Simulation summary

compound & space group & case & method & remark & result \\
\hline
In₂GeO & R-3m & - & r²SCAN & - & lowest optical-branch frequency at the BZ center (negative for an imaginary mode) -25.78 cm⁻¹ \\
BaNb2O6 & Pbam & - & r²SCAN & - & lowest optical-branch frequency at the BZ center (negative for an imaginary mode) 26.50 cm⁻¹ \\
Ca4Nb2O9 & P63/m & - & r2SCAN+D3(BJ) & - & lowest optical-branch frequency at the BZ center (negative for an imaginary mode) -73.89 cm⁻¹; ε∞ (isotropic average) 3.659; static refractive index n(0) averaged over directions 1.913; ne − no -0.129 \\
CaTa2O6 & C2/m & - & r2SCAN+D3(BJ)-ATM & - & lowest optical-branch frequency at the BZ center (negative for an imaginary mode) 118.8 cm⁻¹; ε∞ (isotropic average) 3.725; static refractive index n(0) averaged over directions 1.930 \\
In₇As₂Sb₅ & R3m & -0.75% [11-20] uniaxial strain & r²SCAN & - & lowest optical-branch frequency at the BZ center (negative for an imaginary mode) 21.19 cm⁻¹ \\
Ti2HfZn & I4/mmm & - & GGA-PBEsol & - & lowest optical-branch frequency at the BZ center (negative for an imaginary mode) 134.9 cm⁻¹; phonon contribution to the basal-plane electrical resistivity at 300 K 45.76 μΩ·cm; e-ph resistivity at 300 K (I ∥ c) 49.32 μΩ·cm; e-ph coupling constant 0.247; electron mean free path at 300 K 5.223 nm \\
Sr2PtAl & R3m & - & MACE-MPA-0 (machine-learned potential) & - & lowest optical-branch frequency at the BZ center (negative for an imaginary mode) 74.21 cm⁻¹ \\
PtNiCoAl₃ & P4mm & - & r²SCAN & - & lowest optical-branch frequency at the BZ center (negative for an imaginary mode) 83.75 cm⁻¹ \\
LaReSi2 & Cmcm & on the lattice of LaMnSi2 & r²SCAN & - & lowest optical-branch frequency at the BZ center (negative for an imaginary mode) 75.28 cm⁻¹ \\
CdI2-type HfS₂ & - & pressurized to 1 GPa & LDA & - & lowest optical-branch frequency at the BZ center (negative for an imaginary mode) 157.9 cm⁻¹ \\
hcp Au & - & +0.5% [11-20] uniaxial strain & HSE & doubtful: the k-mesh, or the interpolation on it, may be too coarse & lowest optical-branch frequency at the BZ center (negative for an imaginary mode) 42.14 cm⁻¹ \\
ZrGe & Cmcm & constrained to the ZrSi lattice & PET-OMAD-S (machine-learned potential) & - & lowest optical-branch frequency at the BZ center (negative for an imaginary mode) 114.3 cm⁻¹ \\